Relaxed structures from a DFT study of CH2CHCH2 adsorbed on Al/Cu-terminated θ-CuAl2(101)

They can include metastable forms and reference structures, such as a clean host or a free molecule. Learned potentials proposed many of the starting structures, and made any amorphous part.

A slab (Al48C3Cu24H5), relaxed in rev-vdW-DF2 with the first 30 atoms held:
80
Lattice="12.0884 0 0 -3.0221 11.6434 0 0 0 22.5" pbc="T T F"
Al 3.979 2.763 6
Al 10.023 2.763 6
Al 0.957 6.644 6
Al 7.001 6.644 6
Al -2.065 10.525 6
Al 3.979 10.525 6
Cu 0 1.254 6.348
Cu 6.044 1.254 6.348
Cu 3.022 5.135 6.348
Cu 9.066 5.135 6.348
Cu 0 9.016 6.348
Cu 6.044 9.016 6.348
Al 0.957 3.626 6.696
Al 7.001 3.626 6.696
Al 3.979 7.507 6.696
Al 10.023 7.507 6.696
Al 0.957 11.388 6.696
Al 7.001 11.388 6.696
Al 2.065 1.235 7.896
Al 8.11 1.235 7.896
Al -0.957 5.116 7.896
Al 5.088 5.116 7.896
Al 2.065 8.997 7.896
Al 8.11 8.997 7.896
Cu 3.022 3.607 8.244
Cu 9.066 3.607 8.244
Cu 0 7.488 8.244
Cu 6.044 7.488 8.244
Cu 3.022 11.369 8.244
Cu 9.066 11.369 8.244
Al 5.04 2.07 8.604
Al 11.12 2.071 8.614
Al 2.05 5.965 8.594
Al 8.093 5.96 8.591
Al 5.087 9.847 8.587
Al -0.953 9.862 8.591
Al 0.938 3.572 9.736
Al 7.009 3.562 9.748
Al 10.025 7.46 9.746
Al 4.005 7.438 9.755
Al 0.971 11.335 9.82
Al 7.019 11.327 9.769
Cu 9.059 2.045 10.147
Cu -0.029 5.945 10.108
Cu 6.04 5.925 10.143
Cu 3.034 9.788 10.123
Cu 9.056 9.813 10.137
Cu 2.993 2.043 10.243
Al 7.048 0.466 10.504
Al 4.01 4.4 10.475
Al 9.999 4.407 10.486
Al 1.008 8.242 10.451
Al 7.008 8.267 10.507
Al 0.995 0.51 10.575
Al 5.113 2.015 11.572
Al -0.964 9.702 11.561
Al 11.142 2.053 11.65
Al 1.981 5.932 11.653
Al 8.061 5.896 11.67
Al 5.054 9.765 11.658
Cu 9.114 0.443 12.042
Cu 6.09 4.313 12.036
Cu -0.048 4.363 11.968
Cu 3.091 8.15 12.027
Cu 9.088 8.203 12.03
Cu 3.094 0.363 12.173
Al 7.754 2.548 12.342
Al 2.093 3.213 12.267
Al -1.361 6.429 12.341
Al 1.72 10.172 12.3
Al 7.721 10.287 12.344
Al 4.732 6.394 12.363
H 1.108 0.99 14.186
C 2.401 2.759 14.209
C 2.153 1.315 14.264
C 3.114 0.345 14.419
H 3.418 3.041 14.52
H -0.203 10.956 14.61
H 4.133 0.621 14.702
H 1.647 3.34 14.759

A slab (Al48C3Cu24H5), relaxed in rev-vdW-DF2 with the first 30 atoms held:
80
Lattice="12.0884 0 0 -3.0221 11.6434 0 0 0 22.5" pbc="T T F"
Al 3.979 2.763 6
Al 10.023 2.763 6
Al 0.957 6.644 6
Al 7.001 6.644 6
Al -2.065 10.525 6
Al 3.979 10.525 6
Cu 0 1.254 6.348
Cu 6.044 1.254 6.348
Cu 3.022 5.135 6.348
Cu 9.066 5.135 6.348
Cu 0 9.016 6.348
Cu 6.044 9.016 6.348
Al 0.957 3.626 6.696
Al 7.001 3.626 6.696
Al 3.979 7.507 6.696
Al 10.023 7.507 6.696
Al 0.957 11.388 6.696
Al 7.001 11.388 6.696
Al 2.065 1.235 7.896
Al 8.11 1.235 7.896
Al -0.957 5.116 7.896
Al 5.088 5.116 7.896
Al 2.065 8.997 7.896
Al 8.11 8.997 7.896
Cu 3.022 3.607 8.244
Cu 9.066 3.607 8.244
Cu 0 7.488 8.244
Cu 6.044 7.488 8.244
Cu 3.022 11.369 8.244
Cu 9.066 11.369 8.244
Al 5.076 2.073 8.615
Al 11.085 2.071 8.603
Al 2.049 5.959 8.593
Al 8.095 5.966 8.596
Al -0.957 9.845 8.588
Al 5.088 9.86 8.591
Al 0.966 3.56 9.75
Al 6.981 3.58 9.739
Al 3.98 7.463 9.747
Al 10.05 7.439 9.751
Al 0.973 11.329 9.765
Al 7.011 11.336 9.82
Cu -0.006 5.921 10.143
Cu 6.015 5.949 10.111
Cu 3.013 9.819 10.143
Cu 9.077 9.789 10.123
Cu 3.017 2.049 10.15
Cu 9.031 2.053 10.237
Al 1.009 0.467 10.496
Al 3.959 4.408 10.491
Al 10.046 4.397 10.482
Al 0.963 8.264 10.508
Al 7.052 8.253 10.464
Al 7.028 0.524 10.563
Al 11.147 1.993 11.572
Al 5.085 9.714 11.566
Al 5.105 2.057 11.659
Al 2.015 5.895 11.671
Al 8.024 5.93 11.66
Al -0.992 9.764 11.658
Cu 3.071 0.445 12.041
Cu 0.037 4.304 12.034
Cu 6 4.37 11.981
Cu 3.046 8.208 12.029
Cu 9.133 8.153 12.024
Cu 9.112 0.366 12.149
Al 1.704 2.544 12.343
Al 8.124 3.206 12.294
Al 4.684 6.436 12.343
Al 7.797 10.213 12.323
Al 1.672 10.287 12.341
Al -1.312 6.396 12.357
H 7.159 0.483 14.095
C 8.24 0.333 14.193
C 8.65 2.823 14.202
C 9.081 1.416 14.312
H 9.436 3.532 14.497
H 5.543 10.986 14.511
H 10.13 1.222 14.562
H 7.738 3.024 14.785

A slab (Al48C3Cu24H5), relaxed in rev-vdW-DF2 with the first 30 atoms held:
80
Lattice="12.0884 0 0 -3.0221 11.6434 0 0 0 22.5" pbc="T T F"
Al 3.979 2.763 6
Al 10.023 2.763 6
Al 0.957 6.644 6
Al 7.001 6.644 6
Al -2.065 10.525 6
Al 3.979 10.525 6
Cu 0 1.254 6.348
Cu 6.044 1.254 6.348
Cu 3.022 5.135 6.348
Cu 9.066 5.135 6.348
Cu 0 9.016 6.348
Cu 6.044 9.016 6.348
Al 0.957 3.626 6.696
Al 7.001 3.626 6.696
Al 3.979 7.507 6.696
Al 10.023 7.507 6.696
Al 0.957 11.388 6.696
Al 7.001 11.388 6.696
Al 2.065 1.235 7.896
Al 8.11 1.235 7.896
Al -0.957 5.116 7.896
Al 5.088 5.116 7.896
Al 2.065 8.997 7.896
Al 8.11 8.997 7.896
Cu 3.022 3.607 8.244
Cu 9.066 3.607 8.244
Cu 0 7.488 8.244
Cu 6.044 7.488 8.244
Cu 3.022 11.369 8.244
Cu 9.066 11.369 8.244
Al 5.072 2.083 8.594
Al 11.115 2.079 8.591
Al 2.068 5.981 8.591
Al 8.109 5.966 8.587
Al -0.968 9.833 8.614
Al 5.04 9.832 8.605
Al 0.959 3.579 9.746
Al 0.938 11.333 9.738
Al 7.009 11.324 9.748
Al 7.028 3.557 9.756
Al 10.041 7.446 9.769
Al 3.992 7.454 9.82
Cu 9.063 2.044 10.143
Cu 2.994 2.064 10.108
Cu -0.011 5.932 10.136
Cu 6.056 5.907 10.123
Cu 9.058 9.808 10.146
Cu 2.993 9.806 10.244
Al 0.934 0.525 10.486
Al 7.034 0.52 10.474
Al 4.031 4.362 10.451
Al 10.03 4.386 10.508
Al 7.048 8.229 10.505
Al 0.993 8.272 10.574
Al 2.058 5.821 11.559
Al 5.111 9.776 11.575
Al 11.084 2.015 11.67
Al 5.004 2.053 11.652
Al 8.077 5.884 11.657
Al -0.947 9.815 11.65
Cu 9.112 0.432 12.036
Cu 2.976 0.481 11.968
Cu 0.023 4.322 12.03
Cu 6.113 4.27 12.027
Cu 9.114 8.206 12.042
Cu 3.09 8.124 12.172
Al 1.662 2.547 12.341
Al 4.742 6.294 12.301
Al -1.344 6.407 12.344
Al 7.754 10.31 12.342
Al 2.102 10.984 12.269
Al 7.755 2.514 12.363
H 1.087 8.775 14.171
C 2.406 10.526 14.21
C 2.137 9.086 14.261
C 3.082 8.1 14.419
H 3.425 10.793 14.525
H 2.769 7.072 14.603
H 4.101 8.36 14.713
H 1.658 11.116 14.76

A slab (Al48C3Cu24H5), relaxed in rev-vdW-DF2 with the first 30 atoms held:
80
Lattice="12.0884 0 0 -3.0221 11.6434 0 0 0 22.5" pbc="T T F"
Al 3.979 2.763 6
Al 10.023 2.763 6
Al 0.957 6.644 6
Al 7.001 6.644 6
Al -2.065 10.525 6
Al 3.979 10.525 6
Cu 0 1.254 6.348
Cu 6.044 1.254 6.348
Cu 3.022 5.135 6.348
Cu 9.066 5.135 6.348
Cu 0 9.016 6.348
Cu 6.044 9.016 6.348
Al 0.957 3.626 6.696
Al 7.001 3.626 6.696
Al 3.979 7.507 6.696
Al 10.023 7.507 6.696
Al 0.957 11.388 6.696
Al 7.001 11.388 6.696
Al 2.065 1.235 7.896
Al 8.11 1.235 7.896
Al -0.957 5.116 7.896
Al 5.088 5.116 7.896
Al 2.065 8.997 7.896
Al 8.11 8.997 7.896
Cu 3.022 3.607 8.244
Cu 9.066 3.607 8.244
Cu 0 7.488 8.244
Cu 6.044 7.488 8.244
Cu 3.022 11.369 8.244
Cu 9.066 11.369 8.244
Al 5.079 2.09 8.587
Al 11.111 2.077 8.581
Al 2.029 5.951 8.571
Al 8.081 5.963 8.588
Al -0.956 9.847 8.63
Al 5.044 9.835 8.601
Al 0.95 3.569 9.741
Al 3.994 7.428 9.691
Al 6.999 11.326 9.728
Al 0.988 11.365 9.747
Al 7.016 3.572 9.753
Al 10.018 7.444 9.757
Cu 9.045 2.044 10.128
Cu 2.994 2.058 10.114
Cu -0.04 5.914 10.142
Cu 6.029 5.929 10.146
Cu 9.027 9.795 10.134
Cu 3.03 9.813 10.254
Al 0.934 0.521 10.47
Al 4.005 4.351 10.478
Al 10.002 4.377 10.506
Al 0.919 8.244 10.504
Al 7.034 0.446 10.552
Al 6.889 8.312 10.585
Al 5.029 1.978 11.634
Al 11.085 2.011 11.644
Al 1.997 5.775 11.619
Al 8.049 5.892 11.634
Al -1.044 9.799 11.675
Cu 3.001 8.033 11.893
Cu 2.978 0.462 11.965
Cu 9.123 0.456 12.007
Cu -0.018 4.299 12.032
Cu 6.069 4.28 12.022
Cu 9.062 8.196 12.025
Al 4.977 9.777 12.017
Al 7.717 2.513 12.326
Al 1.673 2.556 12.33
Al 4.662 6.322 12.315
Al -1.393 6.393 12.34
Al 1.614 10.331 12.305
Al 7.769 10.356 12.3
C 4.623 9.736 14.348
C 2.167 10.258 14.32
H 6.812 0.043 14.388
C 3.556 10.613 14.402
H 4.453 8.672 14.528
H 1.925 9.236 14.645
H 5.623 10.11 14.577
H 1.481 11.001 14.744

A slab (Al48C3Cu24H5), relaxed in rev-vdW-DF2 with the first 30 atoms held:
80
Lattice="12.0884 0 0 -3.0221 11.6434 0 0 0 22.5" pbc="T T F"
Al 3.979 2.763 6
Al 10.023 2.763 6
Al 0.957 6.644 6
Al 7.001 6.644 6
Al -2.065 10.525 6
Al 3.979 10.525 6
Cu 0 1.254 6.348
Cu 6.044 1.254 6.348
Cu 3.022 5.135 6.348
Cu 9.066 5.135 6.348
Cu 0 9.016 6.348
Cu 6.044 9.016 6.348
Al 0.957 3.626 6.696
Al 7.001 3.626 6.696
Al 3.979 7.507 6.696
Al 10.023 7.507 6.696
Al 0.957 11.388 6.696
Al 7.001 11.388 6.696
Al 2.065 1.235 7.896
Al 8.11 1.235 7.896
Al -0.957 5.116 7.896
Al 5.088 5.116 7.896
Al 2.065 8.997 7.896
Al 8.11 8.997 7.896
Cu 3.022 3.607 8.244
Cu 9.066 3.607 8.244
Cu 0 7.488 8.244
Cu 6.044 7.488 8.244
Cu 3.022 11.369 8.244
Cu 9.066 11.369 8.244
Al 5.06 2.081 8.573
Al 11.091 2.067 8.574
Al 2.028 5.956 8.566
Al 8.087 5.968 8.59
Al 5.057 9.835 8.591
Al -0.926 9.875 8.626
Al 0.92 3.584 9.68
Al 7.014 3.572 9.746
Al 4 7.417 9.696
Al 7.006 11.325 9.749
Al 10.034 7.45 9.753
Al 0.988 11.384 9.851
Cu 9.048 2.037 10.145
Cu -0.033 5.91 10.143
Cu 6.033 5.919 10.139
Cu 9.048 9.81 10.135
Cu 2.989 2.051 10.165
Cu 3.005 9.793 10.17
Al 0.952 0.523 10.511
Al 7.021 0.467 10.513
Al 3.979 4.393 10.486
Al 9.992 4.386 10.503
Al 0.993 8.168 10.477
Al 7.018 8.247 10.497
Al 5.096 2.055 11.508
Al 11.083 2.014 11.646
Al 5.056 9.729 11.624
Al -1.001 9.756 11.56
Al 1.994 5.8 11.674
Al 8.048 5.893 11.666
Cu 3.087 8.067 11.93
Cu 9.088 0.415 12.029
Cu -0.07 4.334 12.038
Cu 6.084 4.306 12.029
Cu 9.086 8.201 12.025
Cu 2.966 0.517 12.151
Al 1.682 2.726 12.207
Al 1.622 10.137 12.227
Al 7.726 2.521 12.327
Al -1.387 6.412 12.346
Al 7.7 10.269 12.334
Al 4.702 6.342 12.36
C 1.742 10.567 14.206
C 4.072 0.218 14.289
H 4.705 1.114 14.334
C 2.702 0.399 14.35
H 2.795 10.619 14.507
H -0.987 11.188 14.495
H 2.3 1.371 14.637
H 1.226 9.757 14.741
